Simulation summary

At the PBEsol level, randomly distributed substitutional Cr on Ti sites in titanium disilicide (#70) (Ti-site fraction 9%, overall site fraction 2.9/100) shows a shortest distance from Cr to the nearest Cr of 3.18 Å, a shortest distance from Cr to the nearest Ti of 3.13 Å, a shortest distance from Cr to the nearest Si of 2.46 Å, a shortest distance from Ti to the nearest Ti of 3.11 Å, a shortest distance from Ti to the nearest Si of 2.50 Å and a shortest distance from Si to the nearest Si of 2.46 Å.